{"compound": "Ag4Sn2Se5", "space_group": "P-1", "system": "P substituting for Se (next to 6 Sn), 1 in 15", "method": "r2SCAN+SOC", "average DOS within approximately ±0.4 eV of the Fermi level [states/eV per atom]": 0.463}
{"compound": "AuHgS", "space_group": "C2/m", "method": "SCAN+rVV10", "remark": "doubtful", "reciprocal of the direction-averaged inverse hole effective mass [m_e]": 0.367}
{"compound": "LiRuO3", "space_group": "Pnma", "method": "BEEF-vdW", "average DOS within approximately ±0.4 eV of the Fermi level [states/eV per atom]": 0.676}
{"compound": "CoPdNi2", "space_group": "P3m1", "system": "(11-20) surface, 7.7 Å film", "method": "DFT-HSE06", "remark": "doubtful: it includes the strain energy of another functional's geometry", "surface energy σ [J/m²]": 1.4}
{"compound": "(101̄0) CuF₆Pt surface", "space_group": "R3̄", "system": "5.8 Å film", "method": "DFT (LDA)", "highest spin magnetic moment among all atomic sites [Bohr magnetons]": 0.779}
{"compound": "Yb3Cu4Si4", "space_group": "C2/m", "method": "DFT-r2SCAN", "unit-cell parameter a [Å]": 7.720, "b-axis lattice constant [Å]": 13.49, "c [Å]": 4.119}
{"compound": "Sr2Bi2O2Te3", "space_group": "C2/m", "system": "neutral O vacancy, 27-atom cell, from the pure elements", "method": "r2SCAN+D3(BJ)", "formation energy [eV]": 3.9}
{"compound": "(112̄0) CrO₆OsTl surface", "space_group": "P312", "system": "7.6 Å film", "method": "EV93", "ionisation energy [eV]": 5.7}
{"compound": "Fr₂Li₃NaP₂", "space_group": "Pm", "method": "PET-MAD-S 1.6 (machine-learned potential)", "G_VRH [GPa]": 10.52, "E_Hill [GPa]": 27.05, "largest normal-mode wavenumber at the simulation cell's Brillouin-zone center [cm-1]": 421.0, "formation energy referenced to the Pmmn phases of FrNa₂P and FrLi₂P [meV per atom]": 26.45, "Poisson's ratio (Voigt–Reuss–Hill average)": 0.286, "longitudinal sound velocity v_l (polycrystalline) [km/s]": 2.888}
{"compound": "Ga₅In₂Sb₇", "space_group": "P1", "system": "neutral V_{Sb} (site 3 of 7), 28-atom cell, from the pure elements", "method": "BEEF-vdW", "remark": "doubtful: it includes the strain energy of another functional's geometry", "formation energy [eV]": 1.4}
{"compound": "(101) PtY₅Zn₄ surface", "space_group": "P4/mmm", "system": "10.4 Å film", "method": "DFT-PBEsol", "theoretical E_g [eV]": 0.0}
{"compound": "CaCuO2", "space_group": "P4/mmm", "system": "Nb substituting for Ca, 1 in 8", "method": "PET-OMAD-S (machine-learned potential)", "ΔE_sub [eV]": 0.1}